Task: estimate the MACE-MPA-0+D3(BJ) (machine-learned potential) result for Lu₂GaInO₆ [P-6m2].
Answer: single-crystal elastic constant C44 84.50 GPa, Poisson's ratio (Hill) 0.322, longitudinal acoustic velocity (polycrystalline average) 5.556 km s⁻¹, transverse sound velocity vt of the polycrystalline aggregate 2.850 km s⁻¹ and θD from the mean sound velocity 405.8 K

Q: What does MACE-MPA-0 (machine-learned potential) give for RhCo5Al6 [P4/mmm]?
A: The single-crystal elastic constant C44 is 132.3 GPa, the Poisson's ratio (Hill) is 0.254, the longitudinal acoustic velocity (polycrystalline average) is 7.249 km s⁻¹, the transverse sound velocity vt of the polycrystalline aggregate is 4.161 km s⁻¹ and the θD from the mean sound velocity is 602.3 K.

Task: estimate the PET-OMat-S (machine-learned potential) result for InAlB2N4 [P3m1].
Answer: single-crystal elastic constant C44 70.78 GPa

Task: estimate the PET-OMAD-S+D3(BJ) (machine-learned potential) result for In3GaSe3S [P3m1].
Answer: single-crystal elastic constant C44 11.66 GPa and Poisson's ratio (Hill) 0.287

Q: What does PET-OMat-S (machine-learned potential) give for W3CP2 [R32] (on the lattice of Ta3CP2)?
A: The single-crystal elastic constant C44 is 120.6 GPa.

Q: What does MACE-MPA-0 (machine-learned potential) give for La₂CuGa [P4/mmm]?
A: The single-crystal elastic constant C44 is 26.51 GPa, the Poisson's ratio (Hill) is 0.314, the longitudinal acoustic velocity (polycrystalline average) is 3.360 km s⁻¹, the transverse sound velocity vt of the polycrystalline aggregate is 1.750 km s⁻¹ and the θD from the mean sound velocity is 198.0 K.

Task: estimate the PET-OMat-S (machine-learned potential) result for TaNbP2 [P-6].
Answer: single-crystal elastic constant C44 65.41 GPa and Poisson's ratio (Hill) 0.409

Task: estimate the EAM (force field) result for AuNi [P4/mmm] (remark: doubtful: it relaxed to a cell whose proportions differ from the given one's by over 8%).
Answer: single-crystal elastic constant C44 67.36 GPa and Poisson's ratio (Hill) 0.382

Q: What does MACE-MPA-0 (machine-learned potential) give for BaCoFeAs₂ [I-4m2]?
A: The single-crystal elastic constant C44 is 40.67 GPa.

Task: estimate the PBEsol result for rock-salt BP.
Answer: single-crystal elastic constant C44 56.75 GPa

Q: What does PBEsol give for Pb₂SbCl [P3m1]?
A: The single-crystal elastic constant C44 is -3.49 GPa.

Q: What does PET-OMAD-S (machine-learned potential) give for Ti₂GaB [P6₃/mmc]?
A: The single-crystal elastic constant C44 is 83.29 GPa.